Simulation summary

film of cubic AgCl (100) on cubic perovskite SrMnO3 (100) | r2SCAN+rVV10 with HSE06 band edges | VBO (AgCl − SrMnO3) 0.830 eV | CBO (AgCl − SrMnO3) 1.24 eV
monoclinic NbSb2 (20-1)/monoclinic Sb2AsS2 (20-1) interface | r2SCAN+rVV10 | minimum distance across the interface d_min 3.19 Å | interface dipole barrier 0.358 eV
hexagonal CdS (10-10) contacted by D03 Fe3Si (111) | r2SCAN+rVV10 with HSE06 band edges (remark: this method failed a lab check: a barrier's change between two metals on one substrate) | n-SBH 0.285 eV | p-SBH 1.91 eV
cubic CdS (110) contacted by orthorhombic Nb2B3 (010) | r2SCAN+rVV10 with HSE06 band edges (remark: this method failed a lab check: a barrier's change between two metals on one substrate) | n-SBH 0.0268 eV | p-SBH 2.08 eV
P21212 Pd7Se4(010) on F-43m TiPtGe(110) | r2SCAN+rVV10 with HSE06 band edges (remark: this method failed a lab check: a barrier's change between two metals on one substrate) | n-SBH 1.02 eV | p-SBH 0.485 eV
cubic CoSi2 (110)/C-type Ho2O3 (110) interface | r2SCAN+rVV10 | minimum distance across the interface d_min 1.71 Å | interface dipole barrier 2.61 eV
hexagonal YGa2 (10-11)/fcc Cu (111) interface, coincidence cell 2 | r2SCAN+rVV10 | work of separation 2.66 J m⁻² | minimum distance across the interface d_min 2.41 Å | contact potential difference -0.796 eV
monolayer MoSi2N4 stacked on monolayer InSe | r2SCAN+rVV10 with HSE06 band edges (remark: this method failed a lab check: barrier for holes) | VBO (InSe − MoSi2N4) -0.465 eV